Simulation summary

1. hexagonal Mg3Ir2RhSn3 (P-62m), neutral Rh self-interstitial (Rh_i), 27-site supercell: r²SCAN+SOC electronic density of states near the Fermi level (within about 0.4 eV) 0.436 states/eV per atom
2. Mn3CoSi (P213), (001) surface, 6.0 Å film: PBEsol (remark: doubtful: the cells may be in different spin or electronic states, so their differences needn't come from the stated change) specific surface energy 3.07 J/m²
3. hexagonal AlTiSiN(10-10) surface (P6_3mc), 9.8 Å thin film: PBEsol (remark: doubtful: the cells may differ in a second way, such as a distortion that only some of them made, so their differences needn't come from the stated change) electronic density of states near the Fermi level (within about 0.2 eV) 0.531 states/eV per atom
4. La3Pd8Cu (Cm), neutral La vacancy (next to 1 Cu, 3 La and 12 Pd), 36-atom cell, from the pure elements: r²SCAN+SOC (remark: doubtful: it includes the strain energy of another functional's geometry) E_form 2.41 eV
5. hexagonal TaNiGa(11-20) surface (P-6m2), 8.2 Å thin film: PET-OMat-S (machine-learned potential) specific surface energy 2.00 J/m²
6. Sr4Zn3Si (Pmm2), Al substituting for Zn (site 1 of 3), 1 in 12: r2SCAN cell length a 4.408 angstrom, cell parameter along the b axis 4.683 angstrom, length of lattice vector c 11.95 angstrom, mean dopant-site bond length (CN = 2) 2.574 angstrom, relative change in mean atomic volume 0.570 %
7. monoclinic CaGeP2O8 (C2/c), Bi-for-Ge substitution (BiGe), site fraction 1/4: r²SCAN+D3(BJ)-ATM net spin magnetic moment per cell 1 μB, maximum spin magnetic moment on a single atom 0.127 μB
8. trigonal BaTiP2S8 (P-3): mBJ calculated widest DOS gap near the Fermi level E_F 1.168 eV, calculated ε(lowest unoccupied) − ε(highest occupied) 1.168 eV